DFT results

According to HSE06 on r2SCAN geometries, an O atom (bonded to 3 Ga at 1.81 to 1.88 Å) in amorphous indium gallium oxide with an atomic In:Ga ratio of 1:5 (defect-free, quenched sample 8) (remark: such values missed their lab check; a learned potential made the glass) has a quadrupole coupling C_Q of ¹⁷O of 6.14 MHz.
At the HSE06 on r2SCAN geometries level, an O atom (bonded to 4 In; 2.92 Å from the defect) at an O vacancy (charge 0; the missing O was bonded to 3 In and 1 Zn; nearest metals In at 2.1 Å, Zn at 2.1 Å, In at 2.1 Å, In at 2.4 Å and In at 3.8 Å) in amorphous indium zinc oxide with an atomic In:Zn ratio of 5:1 (remark: such values missed their lab check; a learned potential made the glass; it may ionize in a larger cell) shows a quadrupole coupling C_Q of ¹⁷O of -2.34 MHz.
At the HSE06 on r2SCAN geometries level, an O atom (bonded to 3 Ga; 2.87 Å from the defect) at an O vacancy with one H 3.0 Å away (charge -1; as H on metal; the missing O was bonded to 3 Ga; the metals nearest to the vacant site are Ga at 1.5 Å, Ga at 1.8 Å, Ga at 2.3 Å, Ga at 3.2 Å and Ga at 3.5 Å) in Ga2O3 in the amorphous state (remark: such values missed their lab check; a learned potential made the glass; metals trap two of the electrons) shows a quadrupole coupling C_Q of ¹⁷O of 4.37 MHz.
At the r2SCAN level, an O atom (bonded to 1 In and 2 Ga; 2.79 Å from the defect) at an O vacancy (charge 0; the missing O was bonded to 3 Ga; nearest metals Ga at 1.6 Å, Ga at 2.0 Å, Ga at 2.1 Å, In at 3.3 Å and Ga at 3.4 Å) in amorphous In-Ga oxide (In:Ga = 1:2) (remark: such values missed their lab check; a learned potential made the glass; includes a lasting rearrangement of the glass) shows a quadrupole coupling C_Q of ¹⁷O of -2.30 MHz and a field-gradient asymmetry η of 0.21.
At the LAK on r2SCAN geometries level, an O atom (bonded to 2 In and 1 Ga; 3.28 Å from the defect) at an O vacancy (charge +2; the missing O was bonded to 2 In and 2 Ga; nearest metals Ga at 2.4 Å, In at 2.5 Å, Ga at 2.6 Å, In at 2.9 Å and In at 3.6 Å) in amorphous phase of In-Ga-Zn-O with 2:3:1 cation stoichiometry (remark: such values missed their lab check; a learned potential made the glass) shows a quadrupole coupling C_Q of ¹⁷O of 5.02 MHz.
According to HSE06 on r2SCAN geometries, an O atom (bonded to 4 Zn; 2.98 Å from the defect) at an O vacancy holding one H (charge -1; as H on metal; the missing O was bonded to 1 Ga and 3 Zn; nearest metals Zn at 1.3 Å, Ga at 1.7 Å, Zn at 2.0 Å, Zn at 2.1 Å and Zn at 3.2 Å) in amorphous gallium zinc oxide with an atomic Ga:Zn ratio of 1:2 (remark: such values missed their lab check; a learned potential made the glass; it may ionize in a larger cell; metals trap two of the electrons, and in HSE06 such forms are almost never as stable as charge +1) has a quadrupole coupling C_Q of ¹⁷O of 2.26 MHz.
According to r2SCAN, an O atom (bonded to 1 In, 1 Ga and 1 Zn; to 1 In, 2 Ga and 1 Zn without the defect; 3.88 Å from the defect) at interstitial H (charge -1; as H on metal; nearest metals In at 1.9 Å, In at 2.1 Å, Ga at 2.8 Å, In at 3.0 Å and Ga at 3.0 Å) in amorphous phase of In-Ga-Zn-O with 1:4:1 cation stoichiometry (remark: such values missed their lab check; a learned potential made the glass; usually not the lowest form at this charge; the sign means little, as η is near 1) has a quadrupole coupling C_Q of ¹⁷O of -4.68 MHz and a field-gradient asymmetry η of 0.92.
According to r2SCAN, an O atom (bonded to 4 In at 2.10 to 2.22 Å) in amorphous phase of In-Ga-Zn-O with 4:1:1 cation stoichiometry (defect-free, quenched sample 7) (remark: such values missed their lab check; a learned potential made the glass; the sign means little, as η is near 1) has a quadrupole coupling C_Q of ¹⁷O of -2.11 MHz and a field-gradient asymmetry η of 0.95.
According to r2SCAN, an O atom (bonded to 3 Ga; 2.57 Å from the defect) at interstitial H (charge -1; as H on metal; nearest metals Ga at 1.5 Å, Zn at 2.1 Å, Ga at 2.7 Å, Zn at 2.9 Å and Ga at 3.1 Å) in amorphous Ga-Zn oxide (Ga:Zn = 1:1) (remark: such values missed their lab check; a learned potential made the glass; usually not the lowest form at this charge) has a quadrupole coupling C_Q of ¹⁷O of 5.46 MHz and a field-gradient asymmetry η of 0.47.
According to HSE06 on r2SCAN geometries, an O atom (bonded to 2 In and 2 Zn at 1.96 to 2.33 Å) in amorphous indium zinc oxide with an atomic In:Zn ratio of 2:1 (defect-free, quenched sample 4) (remark: such values missed their lab check; a learned potential made the glass; the sign means little, as η is near 1) has a quadrupole coupling C_Q of ¹⁷O of 1.67 MHz.
At the HSE06 on r2SCAN geometries level, an O atom (bonded to 1 Ga and 3 Zn at 1.87 to 2.06 Å) in amorphous Ga-Zn oxide (Ga:Zn = 1:5) (defect-free, quenched sample 5) (remark: such values missed their lab check; a learned potential made the glass) shows a quadrupole coupling C_Q of ¹⁷O of 3.46 MHz.
At the LAK on r2SCAN geometries level, an O atom (neighbours Zn at 1.93 Å (which has 3 O), Zn at 1.96 Å (4 O), Zn at 1.98 Å (4 O), In at 2.25 Å (6 O); 2.52 Å from the defect) at interstitial H (charge -1; as H on metal; nearest metals Zn at 1.9 Å, In at 1.9 Å, Zn at 1.9 Å, Zn at 3.2 Å and Zn at 3.2 Å) in amorphous indium zinc oxide with an atomic In:Zn ratio of 1:2 (remark: such values missed their lab check; a learned potential made the glass; usually not the lowest form at this charge; includes a lasting rearrangement of the glass) shows a quadrupole coupling C_Q of ¹⁷O of -1.49 MHz and a field-gradient asymmetry η of 0.26.
According to LAK on r2SCAN geometries, an O atom (bonded to 2 Ga and 1 Zn; 2.64 Å from the defect) at an O vacancy holding one H (charge -1; as H on metal; the missing O was bonded to 1 Ga and 3 Zn; nearest metals Zn at 1.7 Å, Ga at 1.8 Å, Zn at 2.1 Å, Zn at 2.1 Å and Ga at 3.4 Å) in amorphous phase of In-Ga-Zn-O with 1:3:6 cation stoichiometry (remark: such values missed their lab check; a learned potential made the glass; it may ionize in a larger cell; metals trap two of the electrons, and in HSE06 such forms are almost never as stable as charge +1) has a quadrupole coupling C_Q of ¹⁷O of 4.29 MHz.
At the r2SCAN level, an O atom (bonded to 1 In and 2 Ga; 2.94 Å from the defect) at an O vacancy holding one H (charge -1; as H on metal; the missing O was bonded to 1 In and 2 Ga; nearest metals Ga at 1.7 Å, In at 2.0 Å, Ga at 3.0 Å, Ga at 3.5 Å and Ga at 3.5 Å) in amorphous In-Ga oxide (In:Ga = 1:1) (remark: such values missed their lab check; a learned potential made the glass; it may ionize in a larger cell; metals trap two of the electrons, and in HSE06 such forms are almost never as stable as charge +1; includes a lasting rearrangement of the glass) shows a quadrupole coupling C_Q of ¹⁷O of -2.26 MHz and a field-gradient asymmetry η of 0.70.
At the HSE06 on r2SCAN geometries level, an O atom (bonded to 3 In and 1 Zn; 3.49 Å from the defect) at interstitial H (charge -1; as a hydroxyl; nearest metals In at 2.5 Å, In at 2.5 Å, In at 2.7 Å, Zn at 2.8 Å and In at 2.9 Å) in amorphous indium zinc oxide with an atomic In:Zn ratio of 1:1 (remark: such values missed their lab check; a learned potential made the glass; it may ionize in a larger cell; metals trap two of the electrons, and in HSE06 such forms are almost never as stable as charge +1) shows a quadrupole coupling C_Q of ¹⁷O of 2.02 MHz.
At the HSE06 on r2SCAN geometries level, an O atom (bonded to 3 Ga and 1 Zn; to 1 Ga and 3 Zn without the defect; 2.30 Å from the defect) at an O vacancy with one H 3.6 Å away (charge -1; as H on metal; the missing O was bonded to 1 Ga and 3 Zn; the metals nearest to the vacant site are Zn at 1.2 Å, Ga at 1.6 Å, Zn at 2.4 Å, Ga at 3.0 Å and Ga at 3.5 Å) in amorphous phase of In-Ga-Zn-O with 1:3:2 cation stoichiometry (remark: such values missed their lab check; a learned potential made the glass; metals trap two of the electrons, and in HSE06 such forms are almost never as stable as charge +1) shows a quadrupole coupling C_Q of ¹⁷O of 1.96 MHz.
At the r2SCAN level, an O atom (bonded to 1 In, 1 Ga and 1 Zn; 2.93 Å from the defect) at an O vacancy holding one H (charge -1; as H on metal; the missing O was bonded to 2 In and 1 Zn; nearest metals In at 1.8 Å, In at 1.9 Å, Zn at 2.2 Å, Ga at 3.3 Å and Zn at 3.5 Å) in amorphous phase of InGaZnO4 (3 K/ps quench) (remark: such values missed their lab check; a learned potential made the glass; it may ionize in a larger cell; metals trap two of the electrons, and in HSE06 such forms are almost never as stable as charge +1) shows a quadrupole coupling C_Q of ¹⁷O of 5.66 MHz and a field-gradient asymmetry η of 0.16.
At the r2SCAN level, an O atom (bonded to 3 In and 1 Zn; 3.67 Å from the defect) at interstitial H (charge -1; as a hydroxyl; nearest metals Zn at 2.6 Å, In at 2.7 Å, Ga at 2.8 Å, Zn at 2.8 Å and In at 2.8 Å) in amorphous phase of In-Ga-Zn-O with 5:1:6 cation stoichiometry (remark: such values missed their lab check; a learned potential made the glass; it may ionize in a larger cell; metals trap two of the electrons, and in HSE06 such forms are almost never as stable as charge +1) shows a quadrupole coupling C_Q of ¹⁷O of 2.82 MHz and a field-gradient asymmetry η of 0.68.
According to r2SCAN, an O atom (bonded to 3 Ga at 1.88 to 1.95 Å) in amorphous gallium zinc oxide with an atomic Ga:Zn ratio of 5:1 (defect-free, quenched sample 4) (remark: such values missed their lab check; a learned potential made the glass) has a quadrupole coupling C_Q of ¹⁷O of 6.21 MHz and a field-gradient asymmetry η of 0.30.
At the HSE06 on r2SCAN geometries level, an O atom (bonded to 2 In and 2 Ga; 2.68 Å from the defect) at an O vacancy holding two H (charge +2; as one H on metal and a hydroxyl; the missing O was bonded to 2 In and 2 Ga; nearest metals Ga at 1.7 Å, In at 2.3 Å, In at 2.4 Å, Ga at 2.6 Å and In at 3.5 Å) in amorphous In-Ga-Zn oxide (In:Ga:Zn = 3:2:1) (remark: such values missed their lab check; a learned potential made the glass) shows a quadrupole coupling C_Q of ¹⁷O of 3.75 MHz.
At the r2SCAN level, an O atom (bonded to 1 In and 3 Zn; 2.94 Å from the defect) at an O vacancy (charge 0; the missing O was bonded to 1 Ga and 2 Zn; nearest metals Ga at 1.5 Å, Zn at 1.7 Å, Zn at 2.2 Å, Zn at 3.1 Å and Zn at 3.2 Å) in amorphous phase of In-Ga-Zn-O with 1:1:4 cation stoichiometry (remark: such values missed their lab check; a learned potential made the glass) shows a quadrupole coupling C_Q of ¹⁷O of -1.94 MHz and a field-gradient asymmetry η of 0.67.
At the r2SCAN level, an O atom (bonded to 2 In and 1 Zn; to 2 In and 2 Zn without the defect; 2.51 Å from the defect) at an O vacancy holding two H (charge +2; as one H on metal and a hydroxyl; the missing O was bonded to 2 In and 2 Zn; nearest metals Zn at 1.8 Å, In at 2.4 Å, In at 2.4 Å, Zn at 2.8 Å and Zn at 3.6 Å) in amorphous In-Zn oxide (In:Zn = 1:5) (remark: such values missed their lab check; a learned potential made the glass) shows a quadrupole coupling C_Q of ¹⁷O of 5.45 MHz and a field-gradient asymmetry η of 0.39.
At the HSE06 on r2SCAN geometries level, an O atom (bonded to 1 In and 2 Ga; 3.97 Å from the defect) at interstitial H (charge -1; as a hydroxyl; nearest metals In at 2.4 Å, In at 2.5 Å, In at 2.5 Å, In at 2.6 Å and Ga at 3.0 Å) in amorphous indium gallium oxide with an atomic In:Ga ratio of 2:1 (remark: such values missed their lab check; a learned potential made the glass; metals trap two of the electrons, and in HSE06 such forms are almost never as stable as charge +1; includes a lasting rearrangement of the glass) shows a quadrupole coupling C_Q of ¹⁷O of 4.11 MHz.
At the HSE06 on r2SCAN geometries level, an O atom (bonded to 3 In and 1 Ga at 2.01 to 2.19 Å) in amorphous phase of In-Ga-Zn-O with 3:1:1 cation stoichiometry (defect-free, quenched sample 5) (remark: such values missed their lab check; a learned potential made the glass) shows a quadrupole coupling C_Q of ¹⁷O of -1.28 MHz.